Calculated properties

compound; space group; case; method; remark; result
C7H10Al3FNO12P3; P-1; -; r²SCAN+rVV10 with HSE06 band edges; only lower bounds; p type limit above valence band 2.72 eV
LiCa4B3N6; Im-3m; (100) surface, ending in half a plane of Ca over N; r2SCAN; -; outer atoms move out from slab middle (Ca) -0.38 Å
Ba3Bi2O7; I4/mmm; (103) surface, outermost layer a half layer of O, subsurface BiO, O and Ba and, on the other side, outermost layer a half layer of O, subsurface Ba; r2SCAN; -; "mean surface energy 0.72 J/m²; mean tensile surface stress averaged over directions 0.7 N/m"
Mg(NO3)2; Pa-3; (100) surface, ending in half a plane of Mg over O, from the bulk band edges; r2SCAN; -; ionization energy 8.4 eV
half-Heusler YPdBi; F-43m; oxygen substituting for bismuth, at the chemical potential limit most favorable to the defect; r²SCAN with HSE06 band edges; -; formation energy with Fermi level at valence band top (charge -1) 4.20 eV
Ag3MgF6; P21/c; (010) surface, ending in half a plane of F over half a plane of F, Ag, F, AgMg, F, Ag, 2 F, 2 F and Ag; r2SCAN; -; outer atoms move out from slab middle (F) -0.36 Å
cubic Dy2O3; -; aluminum substituting for dysprosium, 8a (0, 0, 0); r²SCAN with HSE06 band edges; further charges may be stable; "unpaired electrons outside 4f shells (charge +3) 1; unpaired electrons outside 4f shells (charge +1) 1; unpaired electrons outside 4f shells (charge 0) 0.00"
Cs3Bi2Br9; P-3m1; tin substituting for bismuth; r²SCAN+rVV10 with HSE06 band edges; -; "transition level above valence band (0/-1) 1.85 eV; transition level below conduction band (0/-1) 1.28 eV"